DFT results

monoclinic gallium(III) oxide, Li–Li complex (LiGa–LiGa), net charge 0, at the Ga lattice position having 4 O atoms 1.84 to 1.87 Å away; r2SCAN (remark: such values missed their lab check); average change in oxygen 1s binding energy from its perfect-crystal value for 4 atoms 1.8 Å from the defect center (initial-state approximation): 2.54 eV; average change in oxygen 1s binding energy from its perfect-crystal value for 2 atoms 2.2 Å from the defect center (initial-state approximation): -0.97 eV; average change in oxygen 1s binding energy from its perfect-crystal value for 2 atoms 3.6 Å from the defect center (initial-state approximation): -1.28 eV
α-aluminum oxide (R-3c), vacancy–Ga complex (VO–GaAl), q = -2; r2SCAN (remark: such values missed their lab check); initial-state O 1s core-level binding-energy shift relative to the perfect crystal (single atom 2.0 Å from the defect center, lower value of the 2 inequivalent sites at that distance): -1.05 eV; O 1s BE shift vs. defect-free bulk in the initial-state approximation (single atom 2.0 Å from the defect centre, higher-valued of 2 environments at this distance): -0.83 eV; O 1s initial-state CLS (binding-energy scale, perfect-crystal reference) of one atom at a distance of 2.2 Å from the defect centre: -1.87 eV; O 1s initial-state CLS (binding-energy scale, perfect-crystal reference) of one atom at a distance of 2.5 Å from the defect centre: -2.18 eV; O 1s initial-state CLS (binding-energy scale, perfect-crystal reference) of one atom at a distance of 2.6 Å from the defect centre: -1.87 eV; initial-state O 1s core-level binding-energy shift relative to the perfect crystal (single atom 3.1 Å from the defect center, lower value of the 2 inequivalent sites at that distance): -1.13 eV